First-principles data

When diffusion of the Ni self-interstitial along the Σ11 (113)[1-10] symmetric tilt grain boundary in fluorite NiSi2 is calculated with PBEsol (remark: not checked against measurements; the defect's lowest form includes an antisite, and might come apart), the segregation energy from the same defect in bulk NiSi2 (negative if bound) is -1.48 eV.

When diffusion of the Si vacancy along the metastable form of the coincidence interface of Si-terminated NiSi2(111) with N-terminated TiN(111) (7:12 surface unit cells, twist angle 10.9°, in-plane strain in TiN of -2.8% and -2.8%) is calculated with RPBE (remark: the same calculation in r2SCAN missed its lab check; an idealized interface; the clean interface may be only metastable), the segregation energy from the same defect in bulk NiSi2 (negative if bound) is -0.24 eV.